Calculations on a stack of α-In2Se3-type In2S3 (fourfold side down), α-In2Se3-type In2S3 (fourfold side up) and α-In2Se3-type In2S3 (fourfold side up) (bottom to top) in AbBcA BaCcB CbAaC stacking (site letters run upward through the stack, cations lowercase and anions uppercase) with rev-vdW-DF2 (remark: not checked against measurements) yield a lattice constant set equal to that of the freestanding monolayer of 3.891 Å.